Calculated properties

Crystal  Space group  Functional  Remark  net magnetization [Bohr magnetons per atom]
IrIn3  P42/mnm  r2SCAN  -  0.00
Li2HgSiO4  I-42m  r2SCAN  -  0.00
Sc2Ta3Hg2C4  R-3m  r2SCAN  -  0.00
BiIn3Te4  Pm-3m  r²SCAN+rVV10  -  0.00
CsAlTiO4  Pna21  r²SCAN+rVV10  -  0.00
WC-type ZrS  P-6m2  r²SCAN+rVV10  -  0.00
LaFeB4  Pbam  r2SCAN  the magnetic order is undecided  0.00
RbNa11Rh6F36  P3  r2SCAN  the magnetic order is undecided  0.00